Calculated properties

Cs2GeCl4 [Fmm2] / r2SCAN+rVV10 / total (electronic + ionic) dielectric constant 11.7
K4HgP2 [R-3m] / DD-r2SCANH with spin-orbit coupling / theoretical band gap Eg 2.36 eV
Ba4NiPtAu2 [Pmm2] / r2SCAN / cell volume per atom 31.7 Å³ per atom
GdIrH3 [Cmcm], element: H / a learned potential, harmonic, on a structure that the potential relaxed and DFT didn't / MLIP-predicted lowest ω_opt(Γ) (< 0 if imaginary) 95 cm-1 / highest zone-centre mode wavenumber from an ML force field neglecting LO/TO splitting 1831 cm-1 / lowest vibrational wavenumber among modes that double the unit cell (machine-learned force field, negative when imaginary) -743 cm-1 / largest imaginary phonon frequency from a machine-learning potential (given as negative, 0 if none) -743 cm-1 / phonon ω_max (MLIP) 1835 cm-1